| formula | symmetry | functional | result |
|---|---|---|---|
| K3GaH6 | Cmc21 | DFT-r2SCAN | E_form -0.24 eV per atom |
| FePt4 | C2 | DFT-r2SCAN | DOS at EF with SOC 0.66 per eV per atom; cohesive energy Ec including the spin-orbit interaction 5.19 eV per atom |